Calculated properties

| Compound | Space group | Case | Method | Remark | Result |
|---|---|---|---|---|---|
| (1 0 0)-oriented CdO₃Sn surface | Pnma | film thickness 5.6 Å | PBEsol | - | surface formation energy 1.11 J m-2 |
| Ni₅Rh₃ | Cmmm | - | LDA | - | density of states within about 0.4 eV of the Fermi energy 1.885 states/eV per atom; spin polarisation near the Fermi level -4.10 %; maximum site-projected spin moment 0.180 Bohr magnetons |
| AlMo₃PtTiW₂ | Pm | - | r2SCAN | - | density of states within about 0.4 eV of the Fermi energy 0.876 states/eV per atom; Hill shear modulus 107.0 GPa; VRH Young's modulus 280.6 GPa; TiMo₅PtAl–TiW₅PtAl mixing energy (Pmm2 endmembers as reference) 6.097 meV/atom; Poisson's ratio (Voigt–Reuss–Hill average) 0.311; isotropic aggregate V_P 5.604 km/s |
| SbVO4 | P21/c | - | PBEsol | not the ground state | formation energy per atom -1.84 eV per atom |
| AlMoSb | - | (100) surface slab, thickness ~9 Å, Tl replacing the outermost Al atoms | PBEsol | - | work function φ 4.11 eV |
| C₄FeK₂O₄ | Fddd | - | SCAN+rVV10 | - | calculated widest band gap in the vicinity of the Fermi level 3.994 eV; calculated gap between the highest occupied and lowest unoccupied levels 3.994 eV |
| (0 1 0)-oriented C₄MoSi₃ surface | Cm | film thickness 6.1 Å | MS-PBEl | - | density of states within about 0.2 eV of the Fermi energy 0.305 states/eV per atom |
| Hf₃Se₉TeTi₂ | P3m1 | point defect Ta_Hf (site 1 of 3), site fraction 1/9 | SCAN+rVV10 | - | density of states within about 0.4 eV of the Fermi energy 0.272 states/eV per atom |